formula  space group  case  functional  average volume per atom [Å3/atom]
PdNb2Se6  C2/m  -1% biaxial strain in the (100) plane  rVV10  22.7
Pb7STe6  R-3m  -  PBEsol  32.2
Mn4Pt5  I4/mmm  -  PET-OMat-S (machine-learned potential)  15.1
D019 Ti3In  P63/mmc  -0.5% biaxial strain in the (0001) plane  SOGGA11  18.9
Ga6PAs5  Cm  -3% biaxial strain in the (010) plane  PBEsol  21.3
K2NiPbO4  P2/m  spins alternating (001) planes  PBEsol  13.8
MoTiSe4  Cmmm  -  PBEsol  21.3
P4N6O  Pnnm  -  MACE-MPA-0 (machine-learned potential)  13.4
InGaAlTe3  Cm  +2.4% biaxial strain in the (001) plane  rev-vdW-DF2  33.9
L12 Ni3Ge  Pm-3m  at 9 GPa  PBEsol  10.6
NiCu6  C2/m  +1.5% uniaxial strain along [010]  SevenNet-l3i5 (machine-learned potential)  11.7
V2Ir3Zn  P4/mmm  -  vdW-DF2  15.1